First-principles data

crystal; system; method; remark; nuclear quadrupole coupling constant C_Q of ⁷¹Ga [MHz]; η (EFG)
reduced-density amorphous InGaZnO4 (ρ = 5.24 g cm⁻³); "Ga atom (with a share of the trapped electrons; neighbours O at 1.85, 1.92 and 1.93 Å; nearest metal Ga at 2.42 Å; 3.63 Å from the defect) at interstitial H (charge -1; as a hydroxyl; nearest metals Zn at 2.5 Å, Ga at 2.7 Å, In at 2.9 Å, Ga at 3.3 Å and Ga at 3.6 Å)"; LAK on r²SCAN geometries; "such values missed their lab check; a learned potential made the glass; metals trap two of the electrons, and in HSE06 such forms are almost never as stable as charge +1; includes a lasting rearrangement of the glass"; -30.8; 0.12